DFT results

- Mg2Ge2PSb3 in C2: r2SCAN (remark: doubtful) ⟨ε_∞⟩ 12.34, long-wavelength refractive index n_∞ averaged over polarisation directions 3.513
- Be3HgTe4 in P-43m, -1.5% isotropic strain within the (110) plane: PBEsol (remark: doubtful) ⟨ε_∞⟩ 9.418, long-wavelength refractive index n_∞ averaged over polarisation directions 3.069